Computed values

When rubidium hexachlorohafnate in P-3m1, No. 164 is calculated with PBEsol, the lowest optical phonon at the zone centre (negative if imaginary) is 25.64 cm⁻¹, the mean electronic relative permittivity is 3.061, the long-wavelength refractive index (mean over directions) is 1.750 and the birefringence (extraordinary less ordinary index) is -0.029.
We ran BLYP on K2HfH6 in P-62m, No. 189 and found that its lowest optical phonon at the zone centre (negative if imaginary) is 71.22 cm⁻¹, its mean electronic relative permittivity is 3.513, its long-wavelength refractive index (mean over directions) is 1.874 and its birefringence (extraordinary less ordinary index) is 0.183.
When zirconium(IV) selenide in R-3m, No. 166 is calculated with r2SCAN+D3(BJ), the lowest optical phonon at the zone centre (negative if imaginary) is 20.43 cm⁻¹.
We ran SevenNet-l3i5 (machine-learned potential) on Ru2CoAl3 in P4/mmm and found that its lowest optical phonon at the zone centre (negative if imaginary) is 102.8 cm⁻¹.
When Pt5Ga in P-62m is calculated with PET-OMat-S (machine-learned potential), the lowest optical phonon at the zone centre (negative if imaginary) is 23.57 cm⁻¹.
We ran MACE-MPA-0 (machine-learned potential) on TaMo8 in I4/mmm, No. 139 (pressurized to 3 GPa) and found that its lowest optical phonon at the zone centre (negative if imaginary) is 129.5 cm⁻¹.
When Cu3GeN in Pm-3m is calculated with HSE06, the lowest optical phonon at the zone centre (negative if imaginary) is -33.48 cm⁻¹.
We ran r2SCAN on In2SbTe in P4/mmm, No. 123 and found that its lowest optical phonon at the zone centre (negative if imaginary) is 29.88 cm⁻¹.
We ran PET-OMAD-S (machine-learned potential) on LaMg4Ge3 in P4/mmm, No. 123 and found that its lowest optical phonon at the zone centre (negative if imaginary) is 74.85 cm⁻¹.
We ran PBEsol on K2GaF5 in P4/mmm, No. 123 (constrained to the K2AlF5 lattice) and found that its lowest optical phonon at the zone centre (negative if imaginary) is 85.09 cm⁻¹, its mean electronic relative permittivity is 1.984, its long-wavelength refractive index (mean over directions) is 1.409 and its birefringence (extraordinary less ordinary index) is 0.028.
When Ag2CuSn in Amm2 is calculated with SevenNet-l3i5 (machine-learned potential), the lowest optical phonon at the zone centre (negative if imaginary) is -29.73 cm⁻¹.
We ran PBEsol on GaAl2P3 in P3m1, No. 156 and found that its lowest optical phonon at the zone centre (negative if imaginary) is 79.85 cm⁻¹, its mean lattice thermal conductivity at 300 K is 44.89 W/(m K), its lattice thermal conductivity across the c axis at 300 K is 50.70 W/(m K), its lattice thermal conductivity along the c axis at 300 K is 33.28 W/(m K) and its mean lattice thermal conductivity at 300 K with a single isotope of each element is 45.91 W/(m K).
We ran r2SCAN on FeAgO4 in I-4 and found that its lowest optical phonon at the zone centre (negative if imaginary) is 99.49 cm⁻¹.
We ran PET-OMat-S (machine-learned potential) on In7NAs6 in R3, No. 146 and found that its lowest optical phonon at the zone centre (negative if imaginary) is 51.82 cm⁻¹.
When Zn3CdAl2P2N8 in P1, No. 1 is calculated with PBEsol, the lowest optical phonon at the zone centre (negative if imaginary) is 107.6 cm⁻¹, the mean electronic relative permittivity is 5.345 and the long-wavelength refractive index (mean over directions) is 2.312.
When Ga4AsPSb2 in I-4, No. 82 is calculated with LDA, the lowest optical phonon at the zone centre (negative if imaginary) is 66.87 cm⁻¹.
We ran PET-OMat-S (machine-learned potential) on SnTaF6 in Fm-3m, No. 225 and found that its lowest optical phonon at the zone centre (negative if imaginary) is 33.42 cm⁻¹.
We ran r2SCAN on MgZn5Te6 in P3m1 and found that its lowest optical phonon at the zone centre (negative if imaginary) is 23.94 cm⁻¹, its mean electronic relative permittivity is 7.166 and its long-wavelength refractive index (mean over directions) is 2.677.
We ran Stillinger-Weber (force field) on CdHgZn2Se4 in P-42m, No. 111 (+4.5% [110]/[001] shear strain) and found that its lowest optical phonon at the zone centre (negative if imaginary) is 81.75 cm⁻¹.
We ran HSE06 on Nb3Se in Pm-3n, No. 223 and found that its lowest optical phonon at the zone centre (negative if imaginary) is 114.8 cm⁻¹.
We ran r2SCAN on TbRu2B2 in I4/mmm and found that its lowest optical phonon at the zone centre (negative if imaginary) is 92.76 cm⁻¹.
We ran r2SCAN on RbKAu2SeS in Amm2, No. 38 ((001) in-plane biaxial strain of +0.5%) and found that its lowest optical phonon at the zone centre (negative if imaginary) is 26.41 cm⁻¹, its mean electronic relative permittivity is 4.323 and its long-wavelength refractive index (mean over directions) is 2.079.
When IrNiCuAl3 in P4mm, No. 99 is calculated with HSE06, the lowest optical phonon at the zone centre (negative if imaginary) is 106.8 cm⁻¹.
We ran PBEsol on Rb2PdF6 in P-3m1, No. 164 (constrained to the K2PdF6 lattice) and found that its lowest optical phonon at the zone centre (negative if imaginary) is 86.16 cm⁻¹, its mean electronic relative permittivity is 2.709, its long-wavelength refractive index (mean over directions) is 1.646 and its birefringence (extraordinary less ordinary index) is -0.047.